Simulation summary

formula & space group & case & functional & remark & energy relative to the Cc ordering [meV/atom] \\
\hline
SnSi2Ge3 & Cm & Imm2 order & GFN1-xTB (tight binding) & - & 2.749 \\
Nb2AsP & P1 & - & r²SCAN+rVV10 & doubtful: it includes the strain energy of another functional's geometry & 2.071 \\
Zn3MgO4 & Pm & - & DFT-r2SCAN & - & -0.146 \\
AlGaYN3 & Cm & - & DFT-PBE & doubtful: it includes the strain energy of another functional's geometry & 2.864 \\
MoTiN2 & Pmma & - & DFT-r2SCAN & doubtful: it includes the strain energy of another functional's geometry & 4.381 \\
TaNb2P3 & C2 & - & DFT-PBE & doubtful: it includes the strain energy of another functional's geometry & -0.273 \\